Au4SiSb in P-1 by DFT (r2SCAN) -> formation enthalpy -0.01 eV per atom
BaDy2PdO5 in P4/mbm by DFT (r2SCAN) -> 5p orbital population per Ba atom (occupied states) 5.9, Ba 5p-band center vs. VBM (occupied states) -11.45 eV, 5d orbital population per Dy atom (occupied states) 1.3, Dy 5d-band center vs. VBM (occupied states) -3.07 eV, 4d orbital population per Pd atom (occupied states) 8.6, Pd 4d-band center vs. VBM (occupied states) -2.46 eV
BaMg11Ag in C2/m by DFT (r2SCAN) -> mean atomic volume 24.5 Å³/atom
Rb3Y2ScSe6 in C2/m by r2SCAN+rVV10 shifted to the HSE06 gap -> refractive index extrapolated to infinite wavelength 2.29, ion-clamped dielectric constant 5.25, refractive index at 589 nm 2.45, birefringence in the long-wavelength limit 0.112, optical birefringence at 589 nm 0.161, reciprocal dispersive power 10